Q: What does DFT (LDA) give for a two-dimensional crystal of trigonal ordered SnSe0.5S1.5 in P-3m1, trigonal (1 layer)?
A: The E_vac − E_CBM is 5.55 eV.

Q: What does DFT (LDA) give for the (11-20) surface plane of ferroelectric lithium niobate (5.1 Å film)?
A: The valence band maximum below the vacuum level is 6.52 eV.

Task: estimate the rev-vdW-DF2 result for a neutral Sb interstitial in HgGeSb2Te5 in P3m1 (36-atom cell, from the pure elements) (remark: doubtful).
Answer: formation energy E_f 1.17 eV

Q: What does DFT-r2SCAN give for monoclinic Ge2Sb2SeTe4 in Cm, monoclinic?
A: The cell parameter a is 13.59 Å, the lattice constant b is 6.017 Å, the c lattice constant is 9.602 Å, the ρ_calc is 5.778 g/cm3, the ⟨d_NN⟩ is 2.761 Å and the lattice parameter β (conventional cell) is 134.2 deg.

Q: What does WC give for the (010) surface of TiW in Cmmm (4.5 Å film)?
A: The electronic DOS in a window of about ±0.2 eV centered on the Fermi energy is 1.661 states/eV per atom.

Q: What does PBE+D3(BJ) give for a sheet of HfZr2Se6 in R-3 (2 layers)?
A: The calculated smallest direct gap is 1.129 eV.

Task: estimate the PET-OMAD-S+D3(BJ) (machine-learned potential) result for monoclinic In6Te2Se3S in Cm, monoclinic.
Answer: formation energy per atom -0.36 eV per atom

Q: What does DFT-PBEsol give for AsP2N5 in Cm?
A: The relative permittivity ε_r (electronic contribution, averaged over directions) is 5.664 and the long-wavelength refractive index n_∞ averaged over polarisation directions is 2.380.

Q: What does MACE-MPA-0 (machine-learned potential) give for a neutral Al-on-In antisite defect (Al_In) in hexagonal Zr4InAlN2 in P-6m2, hexagonal (under -2% of biaxial strain in the (0001) plane, 32-atom cell, from the pure elements)?
A: The formation energy E_f is 0.02 eV.

Task: estimate the SevenNet-l3i5 (machine-learned potential) result for monoclinic ordered Sn0.25Si0.75O2 in C2/m, monoclinic.
Answer: formation energy per atom -2.27 eV per atom

Task: estimate the HSE06@PBE result for the (110) surface plane of CsCl-type cesium iodide in Pm-3m, cubic (16.5 Å film).
Answer: calculated smallest direct gap 4.236 eV
Measurements on bulk CsI (Pm-3m) find a band gap of 6.2 eV.

Task: estimate the DFT-r2SCAN result for the (001) surface plane of bcc potassium (10.4 Å film) (remark: doubtful).
Answer: ⟨d_NN⟩ 4.644 Å and shortest nearest-neighbor distance 4.614 Å

Q: What does DFT-PBEsol give for monoclinic InGaPAs in Cm, monoclinic?
A: The formation energy per atom is -0.24 eV per atom.

Task: estimate the DFT-PBEsol result for rhombohedral Ga2Al3As4Sb in R3m, rhombohedral.
Answer: cell parameter a 4.078 Å, c lattice constant 49.90 Å, ρ_calc 4.448 g/cm3, ⟨d_NN⟩ 2.473 Å and shortest nearest-neighbor distance 2.448 Å

Task: estimate the optB88-vdW result for the (001) surface plane of orthorhombic nickel germanide in Pnma, orthorhombic (5.7 Å film).
Answer: electronic DOS in a window of about ±0.2 eV centered on the Fermi energy 0.503 states/eV per atom

Task: estimate the DFT-PBEsol result for the (11-20) surface plane of layered lithium cobalt oxide (5.6 Å film).
Answer: surface energy 2.31 J m⁻²